Calculated properties

- InPaV2O8 (I-4): r2SCAN shifted to the HSE06 gap refractive index for 589 nm light polarised normal to the c axis 2.69, c-axis refractive index at 589 nm 2.62
- YRhP (P2_13): r2SCAN Vzz(Y) 3.50 ×10²¹ V/m², Y-site field-gradient asymmetry parameter 0.00, Vzz(Rh) 6.35 ×10²¹ V/m², Rh-site field-gradient asymmetry parameter 0.00, Vzz(P) -0.17 ×10²¹ V/m², P-site field-gradient asymmetry parameter 0.00
- In7Sn5 (Pmm2): r2SCAN avg. Bader charge (In) 0.05 e, avg. Bader charge (Sn) -0.07 e
- Pt2FeAl (Pmmn): r2SCAN net magnetic moment μ 0.0 Bohr magnetons per atom
- Cs4Zn3F10 (Cmce): r2SCAN elastic stiffness C11 63.6 GPa, elastic stiffness C12 27.8 GPa, elastic stiffness C13 24.1 GPa, elastic stiffness C22 61.4 GPa, elastic stiffness C23 28.7 GPa, elastic stiffness C33 60.6 GPa
- ZnCrTeO6 (P-31c): r2SCAN shifted to the HSE06 gap refractive index n (λ → ∞) 2.24, high-frequency relative permittivity 5.04, 589 nm refractive index 2.51, long-wavelength Δn 0.310, birefringence value (Δn) at λ = 589 nm 0.474, direct-transition absorption onset at α = 1 × 10⁴ cm⁻¹ 2.28 eV
- Cs3U2O7 (Cmcm): r2SCAN+U net magnetic moment μ 0.1 Bohr magnetons per atom
- TlCr5S8 (C2/m): r2SCAN electron DOS effective mass 5.6 mₑ, effective density of states in the conduction band at room temperature 3.3e+20 per cm³, energy difference from the first conduction band to the next with the same spin 0.01 eV, hole effective mass mp* 1.9 mₑ, density-of-states mass md* for holes 2.7 mₑ, effective valence band density of states (300 K) 1.1e+20 per cm³
- Ta4Mn (I4/m): r2SCAN K0 217 GPa
- Tl2HgUBr8 (P2/m): r2SCAN+U formation energy per atom -1.1 eV atom⁻¹
- Ti8AgZn3 (P4/mmm): r2SCAN Ti–Zn nearest-neighbor distance 2.74 Å, dNN(Ti–Ti) 2.80 Å, Ti–Ag nearest-neighbor distance 2.90 Å
- Y2Zn2Ge3 (Cmcm): r2SCAN R at λ = 450 nm 53 %, R at λ = 550 nm 50 %, R at λ = 633 nm 50 %, R at λ = 650 nm 50 %
- Y2Au3Si (Fmmm): r2SCAN R at λ = 450 nm 38 %, R at λ = 550 nm 51 %, R at λ = 633 nm 56 %, R at λ = 650 nm 57 %
- LaRhIn2 (Cmcm): r2SCAN avg. Bader charge (La) 1.37 e, avg. Bader charge (Rh) -1.18 e, avg. Bader charge (In) -0.10 e
- Ag6AuSb (P-1): r2SCAN interband ε2 at 0.5 eV 66, interband ε2 at 0.75 eV 50, interband ε2 at 1 eV 34, interband ε2 at 1.25 eV 34, interband ε2 at 1.5 eV 35, interband ε2 at 2 eV 18
- Ca4Mg4Fe3H22 (P-43m): r2SCAN + SOC valence-band spin splitting 0.00 meV, energy separation of the spin-split conduction bands 0.00 meV
- La4Al3O10 (I4/mmm): r2SCAN unscreened plasma frequency 1.58 eV, root-mean-square Fermi velocity 2.71 ×10⁵ m/s, ρλ 66.1 ×10⁻¹⁶ Ω m², minimum plasma frequency 0.31 eV, largest intraband plasma frequency 1.93 eV, product of bulk resistivity and mean free path (ρ0λ) along the optimal axis 45.3 ×10⁻¹⁶ Ω m²
- BaGa2Si2 (Cmcm): r2SCAN mean atomic volume 23 A^3/atom
- monocalcium ferrite (CaFe2O4) (Pmmn): HSE06 computed VBM–CBM gap 2.5 eV [measured: CaFe2O4 (orthorhombic, Pnma): band gap = 1.9 eV]
- C15H13ClN2O (P2_1): r2SCAN+rVV10 shifted to the HSE06 gap refractive index n (λ → ∞) 1.79, high-frequency relative permittivity 3.21, 589 nm refractive index 1.85, long-wavelength Δn 0.200, birefringence value (Δn) at λ = 589 nm 0.236, νd 19
- NaPd2PtSi2 (Imm2): r2SCAN spectral width of the indefinite-permittivity range 0.00 eV, average imaginary part of the interband relative permittivity (800–2500 nm) 28
- SnN2S2 (C2/m): r2SCAN + SOC valence-band spin splitting 0.00 meV, spin-splitting parameter α of the valence band 0.00 eV Å, energy separation of the spin-split conduction bands 0.00 meV, conduction band spin splitting parameter αc 0.00 eV Å
- Ag2MgCl5 (C2/m): r2SCAN+rVV10 mean atoms-in-molecules (AIM) basin volume for Ag 20.0 Å³, mean atoms-in-molecules (AIM) basin volume for Mg 5.3 Å³, mean atoms-in-molecules (AIM) basin volume for Cl 28.0 Å³
- indium orthoniobate (InNbO4) (Pnc2): HSE06 computed direct gap Eg^dir 4.94 eV, computed SOC-corrected band gap 4.86 eV
- Ga7BN8 (Cm): r2SCAN mean atoms-in-molecules (AIM) basin volume for Ga 9.0 Å³, mean atoms-in-molecules (AIM) basin volume for B 2.2 Å³, mean atoms-in-molecules (AIM) basin volume for N 13.0 Å³
- Ba2CrNbO6 (Fm-3m): r2SCAN+U net magnetic moment μ 0.0 Bohr magnetons per atom
- BaNi2In3 (Cmcm): r2SCAN Vzz(Ba) -9.83 ×10²¹ V/m², Ba-site field-gradient asymmetry parameter 0.44, absolute value of eQV_zz/h at the barium nucleus 56.1 MHz, highest-frequency Ba NQR line 28.9 MHz, Vzz(Ni) 1.25 ×10²¹ V/m², Ni-site field-gradient asymmetry parameter 0.20
- TiSbS3 (Pnma): r2SCAN+rVV10 elastic stiffness C11 55.8 GPa, elastic stiffness C12 28.6 GPa, elastic stiffness C13 25.6 GPa, elastic stiffness C22 122 GPa, elastic stiffness C23 17.8 GPa, elastic stiffness C33 54.2 GPa
- MgFeAs (P4/nmm): r2SCAN unscreened plasma frequency 0.50 eV, root-mean-square Fermi velocity 2.70 ×10⁵ m/s, ρλ 573 ×10⁻¹⁶ Ω m², minimum plasma frequency 0.01 eV, largest intraband plasma frequency 0.62 eV, product of bulk resistivity and mean free path (ρ0λ) along the optimal axis 382 ×10⁻¹⁶ Ω m²
- Pt5Cu2Si (Pbam): r2SCAN CIE L* 81, a* 1, CIELAB b* 6, C* value in CIELAB color space 6
- Tl2U2ZrSe6 (C2/m): r2SCAN+rVV10 mean atomic volume 30 A^3/atom
- SrMg2Cu4 (I4/mcm): r2SCAN avg. Bader charge (Sr) 1.30 e, avg. Bader charge (Mg) 1.44 e, avg. Bader charge (Cu) -1.04 e